We ran r²SCAN+U on La$_2$NiCoO$_6$ (R$\bar{3}$) and found that its rms displacement along one axis at 0 K (La) is 0.033 Å, its rms displacement along one axis at 0 K (Ni) is 0.036 Å, its rms displacement along one axis at 0 K (Co) is 0.033 Å and its rms displacement along one axis at 0 K (O) is 0.059 Å.
We ran r²SCAN+rVV10 on NH4Al(CO3)(OH)2 (Pnma) and found that its rms displacement along one axis at 0 K (N) is 0.071 Å, its rms displacement along one axis at 0 K (H) is 0.136 Å, its rms displacement along one axis at 0 K (Al) is 0.048 Å, its rms displacement along one axis at 0 K (C) is 0.054 Å and its rms displacement along one axis at 0 K (O) is 0.061 Å.
We ran r2SCAN meta-GGA on AlGeO$_3$ (P$\bar{3}$1m) and found that its rms displacement along one axis at 0 K (Al) is 0.042 Å, its rms displacement along one axis at 0 K (Ge) is 0.033 Å and its rms displacement along one axis at 0 K (O) is 0.050 Å.
When BaZnS$_2$ (Pnma) is calculated with r²SCAN+rVV10, the rms displacement along one axis at 0 K (Ba) is 0.041 Å, the rms displacement along one axis at 0 K (Zn) is 0.047 Å and the rms displacement along one axis at 0 K (S) is 0.057 Å.
When alpha′-Ag$_3$In is calculated with r2SCAN meta-GGA, the rms displacement along one axis at 0 K (Ag) is 0.044 Å and the rms displacement along one axis at 0 K (In) is 0.041 Å.
We ran r2SCAN meta-GGA on YSiBO5 (P31) and found that its rms displacement along one axis at 0 K (Y) is 0.036 Å, its rms displacement along one axis at 0 K (Si) is 0.039 Å, its rms displacement along one axis at 0 K (B) is 0.049 Å and its rms displacement along one axis at 0 K (O) is 0.054 Å.
We ran r2SCAN meta-GGA on Sr$_2$(SeO$_4$)F$_2$ (C2/c) and found that its rms displacement along one axis at 0 K (Sr) is 0.042 Å, its rms displacement along one axis at 0 K (Se) is 0.038 Å, its rms displacement along one axis at 0 K (O) is 0.064 Å and its rms displacement along one axis at 0 K (F) is 0.064 Å.
We ran r²SCAN+rVV10 on RbSb$_2$ (C2/m) and found that its rms displacement along one axis at 0 K (Rb) is 0.059 Å and its rms displacement along one axis at 0 K (Sb) is 0.046 Å.
When rhodochrosite (manganese(II) carbonate) (R$\bar{3}$c) is calculated with r²SCAN+U, the rms displacement along one axis at 0 K (Mn) is 0.045 Å, the rms displacement along one axis at 0 K (C) is 0.050 Å and the rms displacement along one axis at 0 K (O) is 0.059 Å.
When langasite-type Ca$_3$Al$_3$NbSi$_2$O$_{14}$ is calculated with r2SCAN meta-GGA, the rms displacement along one axis at 0 K (Ca) is 0.052 Å, the rms displacement along one axis at 0 K (Al) is 0.045 Å, the rms displacement along one axis at 0 K (Nb) is 0.033 Å, the rms displacement along one axis at 0 K (Si) is 0.042 Å and the rms displacement along one axis at 0 K (O) is 0.058 Å.
When Sn(PO$_4$)F (Pnma) is calculated with r2SCAN meta-GGA, the rms displacement along one axis at 0 K (Sn) is 0.032 Å, the rms displacement along one axis at 0 K (P) is 0.040 Å, the rms displacement along one axis at 0 K (O) is 0.061 Å and the rms displacement along one axis at 0 K (F) is 0.062 Å.
We ran r2SCAN meta-GGA on Ba$_3$Ti$_2$O$_7$ (Fmm2) and found that its rms displacement along one axis at 0 K (Ba) is 0.035 Å, its rms displacement along one axis at 0 K (Ti) is 0.039 Å and its rms displacement along one axis at 0 K (O) is 0.058 Å.